Simulation summary

hexagonal TaSi2 (space group P6222), F at a vacancy trap on the Ta sublattice, F next to 2 Si, including the vacancy's formation, F taken from F2 gas, removed Ta referred to the pure element; r2SCAN+rVV10 on rescaled r2SCAN geometries (remark: not checked against measurements); solution energy (without zero-point energy) 1.90 eV; solution energy (with zero-point energy from r2SCAN) 1.92 eV
pair of neutral Ru and Ir atoms in vacuum, lowest electronic state found, relative to the separate atoms; scalar-relativistic MP2 (remark: not checked against measurements; lacks spin-orbit coupling, which matters here; far from CCSD(T), as second order isn't enough); interaction energy (1.5 Å apart) 13.01 eV; interaction energy (1.6 Å apart) 4.724 eV; interaction energy (1.8 Å apart) -2.232 eV
elementary step Ir(cyclo[C(CHCH3)CHCHCHCH])(ads) → Ir(ads) + cyclo[C(CHCH3)CHCHCHCH](ads) on the Ir(111) surface; harmonic transition-state theory on rev-vdW-DF2 (remark: this method missed its lab check on barriers); log10 of the forward rate constant in s⁻¹ (200 °C) 0.7; log10 of the forward rate constant in s⁻¹ (300 °C) 2.7; log10 of the forward rate constant in s⁻¹ (400 °C) 4.2; log10 of the backward rate constant in s⁻¹ (300 °C, per site at unit coverages) 3.1
aqueous cleavage of the Si-Si bond of Si(OSiH3)(SiH3)(OH)-SiH3 (a cluster model of silicon with oxygen) by water, 3 further explicit waters, in pure water, an alternative to the lowest path found, associative path; LC-ωPBE-D3(BJ)/SMD//B3LYP-D4 (remark: this method missed its lab check); Gibbs energy barrier at 25 °C (largest rise from the reactants or any minimum reached first) 102.8 kJ/mol
amorphous In-Ga oxide (In:Ga = 3:1), O atom (bonded to 4 In; 3.30 Å from the defect) at an O vacancy holding two H (charge +2; as one H on metal and a hydroxyl; the missing O was bonded to 2 In and 2 Ga; nearest metals Ga at 2.0 Å, In at 2.2 Å, Ga at 2.2 Å, In at 2.7 Å and Ga at 3.4 Å); LAK on r2SCAN geometries (remark: such values missed their lab check; a learned potential made the glass); quadrupole coupling C_Q of ¹⁷O 1.79 MHz
α-cristobalite SiO2(101) surface with 4.9 single silanols/nm², etch step (*O)2ZrF2 + H2O(g) → (*O)ZrF2(OH)···*OH (H2O adding across the Zr-O back bond; once the site has reacted with 1 HF; Zr in place of the reacting Si atom; the site also has a dative bond to *OH), 1.63 nm² cell; HSE06-D3(BJ)//r2SCAN+rVV10 (remark: r2SCAN+rVV10 missed its lab check on barriers); activation barrier (from the adsorbed state) 0.79 eV; transition-state energy (relative to the separated reactants) -0.08 eV; reverse barrier 0.06 eV
amorphous indium gallium zinc oxide with an atomic ratio of In:Ga:Zn = 1:1:2, O atom (of a hydroxyl; neighbours Zn at 2.14 Å (which has 5 O), In at 2.18 Å (6 O), In at 2.37 Å (6 O); H at 0.967 Å; 0.97 Å from the defect) at interstitial H (charge +1; as a hydroxyl; nearest metals Zn at 2.5 Å, Zn at 2.6 Å, In at 2.7 Å, In at 2.8 Å and Ga at 2.9 Å), 1 eV broadening, energy scale calibrated to ZnO's measured peak; r2SCAN with half a core hole (remark: such values missed their lab check; a learned potential made the glass; includes a lasting rearrangement of the glass); onset of the O K-edge absorption (where the cross-section reaches 0.25 Mb) 533.45 eV; centroid of the O K-edge absorption (over 528 to 548 eV) 539.76 eV; peak energy of the O K-edge absorption (1st of 3 peaks) 535.3 eV; peak energy of the O K-edge absorption (2nd of 3 peaks) 538.7 eV; peak energy of the O K-edge absorption (3rd of 3 peaks) 546.6 eV
bare Ru(0001), bis(ethylcyclopentadienyl)ruthenium adsorbed on a full inhibitor layer of benzenethiol (bound by PhSH → C6H5* + S* + ½ H2; 1.9 per nm²), 1.57 nm² cell, gas at 10 Pa; transition-state theory on optB88-vdW//r2SCAN+rVV10 (remark: not checked against measurements; with estimated vibrations); log10 of the equilibrium fractional coverage by the intact molecule, ignoring reactions (250 °C) -5.4
cubic GaP, Ga vacancy, in its lowest form at each charge; HSE06 hybrid DFT (remark: not checked against measurements); lowest principal value of the elastic dipole (positive if it expands the crystal) (charge -2, Fermi level at the valence band top) -9.7 eV; middle principal value of the elastic dipole (positive if it expands the crystal) (charge -2, Fermi level at the valence band top) -3.7 eV; highest principal value of the elastic dipole (positive if it expands the crystal) (charge -2, Fermi level at the valence band top) -3.7 eV
the aqueous conversion of [Ta(C2H3O2)(OH)4(H2O)] (octahedral, singlet, ligand bound by 1 carboxyl O) to [TaO(C2H3O2)(OH)2(H2O)] (octahedral, singlet, ligand bound by 2 carboxyl O), balanced by liquid water; ligand, in any protonation state: acetate; LC-ωPBE-D3(BJ)/SMD//B3LYP-D4 with no outer waters (remark: not checked against measurements); standard Gibbs energy change at 25 °C 16.5 kJ/mol
hydroxyl-terminated monoclinic-phase ZrO2(-111) carrying 4.5 bridging OH groups per nm², after 1.5 OH groups per nm² were each replaced by one F, reaction OH(surface) + HF(g) → F(surface) + H2O(g), 1.33 nm² cell; RPBE//r2SCAN+rVV10 (remark: not checked against measurements); mean reaction energy (from zero up to this coverage) -0.62 eV; mean reaction energy (from 0.8 per nm² up to this coverage) -0.47 eV
otherwise H-terminated Si(110), band of the rock of SiH3 bonded to Ge (4 modes per cell) at the reacting site after the step Si2H6(g) → SiH3* + SiH3* (at two bonded surface atoms (bare Ge and bare Ge)), 1.3 nm² cell; r2SCAN+rVV10 (remark: the product may have lower forms); harmonic wavenumber (intensity-weighted mean) 515 cm-1; harmonic wavenumber with D in place of H 383 cm-1
aqueous cleavage of the As-O bond of As(OH)2-OAs(OH)2 (a cluster model of the native oxide of a III-V compound of As) by OH⁻, 3 further explicit waters, etchant at 1 mol/L, associative path; LC-ωPBE-D3(BJ)/SMD//B3LYP-D4 (remark: this method missed its lab check); Gibbs energy of the reactant complex relative to the separated reactants (25 °C) -7.6 kJ/mol; Gibbs energy of the first transition state relative to the separated reactants (As-O forms, 25 °C) 43.3 kJ/mol; Gibbs energy of the intermediate relative to the separated reactants (adduct, 25 °C) 38.8 kJ/mol; Gibbs energy of the second transition state relative to the separated reactants (As-O breaks, 25 °C) 50.9 kJ/mol; Gibbs energy of the product complex relative to the separated reactants (25 °C) -8.7 kJ/mol
the reaction Ru(acac)2(CO)2(g) + 6 Al(C2H5)3(g) → RuAl6(s) + 2 CH3CCC(CH3)O(g) + 11 C2H4(g) + 7 C2H6(g) + 2 CO(g) + H2(g) + 2 H2O(g), acac: acetylacetonate; RPBE//rev-vdW-DF2 (remark: this method missed its lab check, putting depositions too far uphill); electronic reaction energy 5.22 eV; reaction free energy with each gas at 1 bar (200 °C) -7.58 eV; reaction free energy with each gas at 1 bar (300 °C) -10.02 eV; reaction free energy with each gas at 1 bar (400 °C) -12.42 eV
C-type Sc2O3, Cu at an interstitial site; r2SCAN with HSE06 band edges (remark: a lower state may be missing); zero phonon line (electron capture at charge +2) 3.91 eV; relaxation energy (electron capture at charge +2) 1.06 eV; mean phonon energy (electron capture at charge +2) 64 meV; lower bound on the Huang Rhys factor (electron capture at charge +2) 16.7; classical barrier to nonradiative capture (electron capture at charge +2) 1.91 eV; emission width at 300 K (electron capture at charge +2) 0.67 eV
zinc-blende SiC, Hf-on-C substitution, neutral, Hf relaxed off the site, like an interstitial beside a vacancy; r2SCAN + T-matrix (remark: not checked against measurements); resonant phonon-scattering frequency 3.0 THz
the reaction Si(CH3)3(N(C(CH3)(NCH3))(CH3))* → Si(CH3)2(N(C(CH3)(NCH3))(CH3))* + CH3* on Cu(111); harmonic transition-state theory on rev-vdW-DF2 (remark: this method missed its lab check on barriers); log10 of the forward rate constant in s⁻¹ (200 °C) -5.1; log10 of the forward rate constant in s⁻¹ (300 °C) -2.2; log10 of the forward rate constant in s⁻¹ (400 °C) -0.2; log10 of the backward rate constant in s⁻¹ (300 °C, per site at unit coverages) -0.1; log10 of the reaction probability per collision from the gas (300 °C) -13.4
wurtzite AlN with Be on 8.33% of the cation sites and Sn on 8.33% of the cation sites, stress-free, one quasi-random Al40Be4Sn4N48 cell, single domain; r2SCAN meta-GGA (remark: not checked against measurements); piezoelectric constant e33 1.54 C/m²; piezoelectric constant e31 -0.57 C/m²; piezoelectric constant e15 -0.29 C/m²; piezoelectric constant e31,f of a clamped film -1.03 C/m²
electron ionization of gaseous FeF(CO)3 with neutral loss of FeF(CO)2 to leave CO⁺ and 2 free electrons; PBE0-D3(BJ)//ωB97X-D3(BJ) (remark: not checked against measurements; a ground state's spin is unsure); thermochemical threshold energy at 0 K 14.81 eV
neutral hydrolysis of the Si–C bond of the SiC or SiCO model cluster Si(CH2SiH3)F2-CH2SiH3 in water, 3 further explicit waters, in pure water, direct path with no adduct; PBE0-D3(BJ)/SMD//B3LYP-D4 (remark: this method missed its lab check); Gibbs energy barrier at 25 °C (largest rise from the reactants or any minimum reached first) 164.7 kJ/mol; log10 of the Eyring rate per bond in s⁻¹ (25 °C, in pure water) -16.1
gas-phase dissociative ionization e⁻ + n-C3F7OCF=CF2 → CF3CFCF2OCFCF2⁺ (rearranged) + F + 2 e⁻, parent molecule: perfluoro(propyl vinyl ether); r2SCAN-D4//ωB97X-D3(BJ) (remark: a ground state's spin is unsure); thermochemical threshold energy at 0 K 13.88 eV
freestanding monolayer h-BN with O substituted at the B site; HSE06 hybrid DFT (remark: the same atoms are lower as another defect; the conduction band edge is a weakly bound state; such values missed their lab check); transition level below conduction band (+1/0) 5.35 eV; transition level below conduction band (0/-1) 2.14 eV
a-HfO2 (6.7 OH/nm²), HfCl4 adsorbed on a full inhibitor layer of (dimethylamino)trimethylsilane (bound by SiMe3(NMe2) + H* → SiC3H9* + C2H7N; 2.5 per nm²), less one molecule per cell,, 1.19 nm² cell, gas at 10 Pa; transition-state theory on optB88-vdW//r2SCAN+rVV10 (remark: not checked against measurements; one patch of a glass that a learned potential made; with estimated vibrations); log10 of the equilibrium fractional coverage by the intact molecule, ignoring reactions (250 °C) 0.0
an O vacancy holding one H in amorphous InGaZnO4 of low density (5.24 g/cm³), Fermi level at the conduction band minimum, against ½O2 and ½H2; HSE06 hybrid DFT (remark: a learned potential made the glass; not checked against measurements); standard deviation over sites of the formation energy (charge +1) 0.32 eV